Simulation summary

- CH3CN(ads) → CH2CN(ads) + H(ads) on NiSi(010) (Ni/Si termination, b < a < c): rev-vdW-DF2 (remark: not checked against measurements) ΔE_r (each adsorbed species calculated separately) 0.14 eV